{"compound": "pristine (111) facet of Cu", "system": "ordered monolayer of the phosphonic acid C11H26NO3P (R-PO(OH)2 → RPO3H* + ½ H2, R = 11-aminoundecyl), coverage 3.64 molecules nm⁻², 1 per surface cell", "method": "optB88-vdW on rev-vdW-DF2 geometries", "remark": "this kind of calculation missed its lab check; such changes were mostly too negative; noisy by about 0.05 eV", "ΔΦ [eV]": -1.88}